Calculated properties

crystal, case, theory, remark, length of the C–H bond [Å], shortest C-C bond distance [Å], upper end of the C–C bond-length range [Å], length of the C–Hf bond [Å], z − z(top heavy atom of the adsorbate-free surface) [Å]
amorphous SiO2 bearing 4.1 OH groups per square nanometer, "C atom (in a molecule with no bond to the surface; bonded to H, 2 C and Hf; one of 10 alike) of intact adsorbed HfCp2Cl2, at a coverage of 0.69/nm²", r2SCAN+rVV10, "one small patch, and a learned potential made the glass; the surface is metastable, as it has a lower form", 1.08, 1.41, 1.42, 2.49, 0.8